crystal; space group; method; result
strontium palladium titanium oxide Sr4PdTi3O12; P-1, no. 2; r2SCAN; r2SCAN gap without the coupling 1.16 eV
Mn2O(PO4); Pnma; HSE06; calculated least direct gap 2.54 eV
barium bismuth tin oxide Ba4BiSn3O12; Im-3m, no. 229; r2SCAN; "reflectance (450 nm) 17 %; reflectance (550 nm) 13 %; reflectance (633 nm) 15 %; reflectance (650 nm) 15 %"
Ta-Cu-Al compound TaCuAl; Amm2, no. 38; r2SCAN; "plasma frequency 2.46 eV; rms Fermi velocity 2.90 ×10⁵ m/s; resistivity times mean free path 26.6 ×10⁻¹⁶ Ω m²; lowest plasma frequency 2.00 eV; highest plasma frequency 3.15 eV; resistivity times mean free path along best axis 17.7 ×10⁻¹⁶ Ω m²"